First-principles data

## Cu2CdSiSe4 [I-4], +1% uniaxial strain along [001]
PBEsol results
mean lateral strain ε_lat: -0.399 %

## wurtzite zinc monoxide [P6_3mc, No. 186], uniaxial strain ε = -1% along [0001]
PBE results
mean lateral strain ε_lat: 0.320 %

## WMoSSe3 [P3m1], +2% uniaxial strain along [11-20]
PBE+D3(BJ) results
mean lateral strain ε_lat: -0.365 %

## AlB2-type MgB2 [P6/mmm], +3% uniaxial strain along [1-100]
PBE results
mean lateral strain ε_lat: -0.335 %

## Ba3O9TiZr2 [P4/mmm, No. 123], uniaxial strain ε = -0.5% along [110]
r²SCAN results
mean lateral strain ε_lat: 0.122 %

## CGSe [P4/mmm, No. 123], uniaxial strain ε = -3% along [001]
PBEsol results
remark: doubtful
mean lateral strain ε_lat: 0.666 %

## BGaSbTi6 [P-6, No. 174], uniaxial strain ε = -1% along [0001]
PBE results
mean lateral strain ε_lat: 0.273 %

## delafossite CoO2Pd [R-3m, No. 166], uniaxial strain ε = -1.5% along [1-100]
PBEsol results
mean lateral strain ε_lat: 0.406 %

## Si3Ge2Sn [P3m1], +1% uniaxial strain along [1-100]
PBE results
mean lateral strain ε_lat: -0.216 %

## IrCo2Ni [P3m1], -0.5% uniaxial strain along [1-100]
PBE results
mean lateral strain ε_lat: 0.142 %

## Mg2S6TiZr [R3, No. 146], uniaxial strain ε = -2% along [11-20]
PBE results
mean lateral strain ε_lat: 0.639 %

## 2H-tungsten(IV) selenide, uniaxial strain ε = -3.6% along [0001]
PBE+D3(BJ) results
mean lateral strain ε_lat: 0.279 %

## Co2Ni3Si10 [R-3m, No. 166], uniaxial strain ε = +0.5% along [0001]
PBEsol results
mean lateral strain ε_lat: -0.116 %

## PtSSe [P3m1, No. 156], uniaxial strain ε = +1% along [1-100]
PBE+D3(BJ) results
mean lateral strain ε_lat: -0.388 %

## NbP [I41md], +3% uniaxial strain along [001]
PBE results
mean lateral strain ε_lat: -0.769 %

## iron diantimonide [I4/mcm, No. 140], uniaxial strain ε = -0.5% along [001]
PBEsol results
mean lateral strain ε_lat: 0.134 %

## Cd2PtZn [P4/mmm, No. 123], uniaxial strain ε = +1% along [001]
PBEsol results
remark: doubtful
mean lateral strain ε_lat: -0.391 %

## Pt3S2Se8Zr2 [P-3m1, No. 164], uniaxial strain ε = +3.6% along [11-20]
PBE+D3(BJ) results
mean lateral strain ε_lat: -1.116 %

## α-cristobalite SiO2 [P41212], +2% uniaxial strain along [110]
PBEsol results
mean lateral strain ε_lat: 0.259 %

## TiMoN2 [P-3m1], +1% uniaxial strain along [1-100]
PBE results
mean lateral strain ε_lat: -0.220 %

## H4Mg3O5 [P-3m1, No. 164], uniaxial strain ε = +2.4% along [1-100]
PBE+D3(BJ) results
mean lateral strain ε_lat: -0.445 %

## In3Ru [P4_2/mnm, No. 136], uniaxial strain ε = +1.5% along [110]
PBE results
mean lateral strain ε_lat: -0.447 %

## C2GePb3 [P3m1, No. 156], uniaxial strain ε = +4.5% along [0001]
PBEsol results
mean lateral strain ε_lat: -1.545 %

## Hf2Mo3N6W [P3m1, No. 156], uniaxial strain ε = +1.6% along [0001]
r²SCAN results
mean lateral strain ε_lat: -0.444 %

## α-tungsten silicide, uniaxial strain ε = -1.2% along [001]
PBE results
mean lateral strain ε_lat: 0.216 %

## Mn2SSe [P-6m2, No. 187], uniaxial strain ε = -2% along [1-100]
PBEsol results
mean lateral strain ε_lat: 0.077 %

## BaO9Sn3Sr2 [P4/mmm, No. 123], uniaxial strain ε = +1.6% along [110]
r²SCAN results
mean lateral strain ε_lat: -0.380 %

## InAlPSb [R3m], -1% uniaxial strain along [11-20]
PBE results
mean lateral strain ε_lat: 0.257 %

## TaWMo2N4 [P3m1], -1.5% uniaxial strain along [0001]
PBEsol results
mean lateral strain ε_lat: 0.384 %

## InGa3Al2P6 [R3], -1% uniaxial strain along [1-100]
PBEsol results
mean lateral strain ε_lat: 0.239 %

## CuPt-ordered InGaSb2 [R3m], +1.2% uniaxial strain along [0001]
PBE results
mean lateral strain ε_lat: -0.241 %

## GeSn [P6_3mc, No. 186], uniaxial strain ε = -0.8% along [11-20]
PBE results
mean lateral strain ε_lat: 0.184 %